{"formula": "CaF2-type NiSi2", "case": "N-for-Si substitution", "xc": "DFT-PBEsol", "remark": "not checked against measurements", "elastic dipole P, with P_ij = P δ_ij (positive for expansion of the host) [eV]": -8.0}
{"formula": "CaF2-type CoSi2", "case": "Sb-for-Co substitution", "xc": "RPBE", "remark": "not checked against measurements", "elastic dipole P, with P_ij = P δ_ij (positive for expansion of the host) [eV]": 23.5}
{"formula": "B2 RuAl", "sg": "Pm-3m", "case": "Rh-for-Ru substitution", "xc": "DFT-PBEsol", "remark": "not checked against measurements", "elastic dipole P, with P_ij = P δ_ij (positive for expansion of the host) [eV]": -0.3}
{"formula": "Ag", "case": "B interstitial defect, ground-state configuration along the migration path", "xc": "RPBE", "remark": "a doubtful electronic state; the same calculation in PBEsol missed its lab check", "elastic dipole P, with P_ij = P δ_ij (positive for expansion of the host) [eV]": 5.4}
{"formula": "Ge", "case": "Ti interstitial defect, ground-state configuration along the migration path", "xc": "DFT (r2SCAN)", "remark": "this method missed its lab check", "triply degenerate eigenvalue of the elastic dipole tensor (q = +1, E_F = E_v, > 0 for dilatation of the crystal) [eV]": 6.5}
{"formula": "Al", "case": "Y at a substitutional site", "xc": "DFT (r2SCAN)", "remark": "the same calculation in PBEsol missed its lab check", "elastic dipole P, with P_ij = P δ_ij (positive for expansion of the host) [eV]": 10.2}
{"formula": "cubic TiC", "case": "O-for-C substitution", "xc": "DFT (r2SCAN)", "remark": "not checked against measurements", "elastic dipole P, with P_ij = P δ_ij (positive for expansion of the host) [eV]": -1.3}
{"formula": "zinc-blende Si0.5Ge0.5", "case": "Mg interstitial defect, ordered alloy, at the energy minimum of the migration path", "xc": "hybrid DFT (HSE06)", "remark": "not checked against measurements", "triply degenerate eigenvalue of the elastic dipole tensor (q = +2, E_F = E_v, > 0 for dilatation of the crystal) [eV]": 8.6}
{"formula": "fcc Ir", "sg": "Fm-3m", "case": "Hf on Ir's site", "xc": "DFT (r2SCAN)", "remark": "the same calculation in PBEsol missed its lab check", "elastic dipole P, with P_ij = P δ_ij (positive for expansion of the host) [eV]": 11.1}
{"formula": "cubic diamond (C)", "case": "Ir at a substitutional site, lowest-energy configuration for each charge state", "xc": "hybrid DFT (HSE06)", "triply degenerate eigenvalue of the elastic dipole tensor (q = +1, E_F = E_v, > 0 for dilatation of the crystal) [eV]": 38.5}
{"formula": "B2 NiAl", "sg": "Pm-3m", "case": "W-for-Al substitution", "xc": "DFT (r2SCAN)", "remark": "not checked against measurements", "elastic dipole P, with P_ij = P δ_ij (positive for expansion of the host) [eV]": 5.5}
{"formula": "Pt", "case": "N interstitial defect, ground-state configuration along the migration path", "xc": "RPBE", "remark": "the same calculation in PBEsol missed its lab check", "elastic dipole P, with P_ij = P δ_ij (positive for expansion of the host) [eV]": 16.8}
{"formula": "GaAs", "case": "Co-for-Ga substitution, lowest-energy configuration for each charge state", "xc": "DD-r2SCAN", "triply degenerate eigenvalue of the elastic dipole tensor (q = -1, E_F = E_v, > 0 for dilatation of the crystal) [eV]": -1.5}
{"formula": "MgO", "case": "Pb-for-Mg substitution, lowest-energy configuration for each charge state", "xc": "DFT (r2SCAN)", "remark": "the supercell may bias an open shell's anisotropy; not checked against measurements", "triply degenerate eigenvalue of the elastic dipole tensor (q = +1, E_F = E_v, > 0 for dilatation of the crystal) [eV]": 16.8}
{"formula": "W", "case": "In at a substitutional site", "xc": "DFT-PBEsol", "remark": "this method missed its lab check", "elastic dipole P, with P_ij = P δ_ij (positive for expansion of the host) [eV]": 6.7}
{"formula": "Cu", "sg": "Fm-3m", "case": "Zr on Cu's site", "xc": "DFT-PBEsol", "remark": "this method missed its lab check", "elastic dipole P, with P_ij = P δ_ij (positive for expansion of the host) [eV]": 11.8}
{"formula": "Mo", "case": "Cr at a substitutional site", "xc": "DFT (r2SCAN)", "remark": "the same calculation in PBEsol missed its lab check", "elastic dipole P, with P_ij = P δ_ij (positive for expansion of the host) [eV]": -5.9}
{"formula": "bcc Ta", "case": "Ni at a substitutional site", "xc": "RPBE", "remark": "the same calculation in PBEsol missed its lab check", "elastic dipole P, with P_ij = P δ_ij (positive for expansion of the host) [eV]": -8.1}
{"formula": "rock-salt TaC", "sg": "Fm-3m", "case": "F-for-C substitution", "xc": "DFT (r2SCAN)", "remark": "not checked against measurements", "elastic dipole P, with P_ij = P δ_ij (positive for expansion of the host) [eV]": 11.2}
{"formula": "cubic BAs", "sg": "F-43m", "case": "Na interstitial defect, ground-state configuration along the migration path", "xc": "DFT-PBEsol", "remark": "not checked against measurements", "triply degenerate eigenvalue of the elastic dipole tensor (q = +1, E_F = E_v, > 0 for dilatation of the crystal) [eV]": 14.8}
{"formula": "bcc Fe", "sg": "Im-3m", "case": "Sn on Fe's site", "xc": "DFT-PBEsol", "remark": "the same calculation in RPBE missed its lab check", "elastic dipole P, with P_ij = P δ_ij (positive for expansion of the host) [eV]": 12.2}
{"formula": "diamond cubic Si", "sg": "Fd-3m", "case": "interstitial Tc, in its lowest form at each charge", "xc": "DFT (r2SCAN)", "triply degenerate eigenvalue of the elastic dipole tensor (q = -1, E_F = E_v, > 0 for dilatation of the crystal) [eV]": -0.2}
{"formula": "BN", "sg": "F-43m", "case": "interstitial Mg, in the lowest form on its migration path", "xc": "DFT-PBEsol", "remark": "not checked against measurements", "triply degenerate eigenvalue of the elastic dipole tensor (q = +2, E_F = E_v, > 0 for dilatation of the crystal) [eV]": 33.8}
{"formula": "rock-salt ZrN", "sg": "Fm-3m", "case": "Si-for-N substitution", "xc": "DFT (r2SCAN)", "remark": "not checked against measurements", "elastic dipole P, with P_ij = P δ_ij (positive for expansion of the host) [eV]": 23.1}
{"formula": "AlAs", "case": "As on the Al site, lowest-energy configuration for each charge state", "xc": "DD-r2SCAN", "remark": "not checked against measurements", "diagonal component of the isotropic elastic dipole tensor, P_11 = P_22 = P_33 (charge state 0, positive for lattice expansion) [eV]": 4.3}
{"formula": "4H-SiC", "sg": "P63mc", "case": "interstitial Ni, in the lowest form on its migration path", "xc": "DFT-PBEsol", "remark": "not checked against measurements", "diagonal component of the isotropic elastic dipole tensor, P_11 = P_22 = P_33 (charge state 0, positive for lattice expansion) [eV]": 11.8}